DFT results

At the vdW-DF level, Ba2SrWO6 (C2/m) (remark: doubtful: the cell and its end members may not have kept one structure) shows a mixing energy relative to Ba3WO6 and Sr3WO6 in the C2/m structure of -64.97 meV/atom.